DFT results

ωB97X-D3(BJ) predicts that gaseous Se(OiPr)2 (name: diisopropoxoselenium) has a distance between the central Se atom and a coordinating O atom of 1.771 Å and an O–Se–O interatomic angle of 103 °.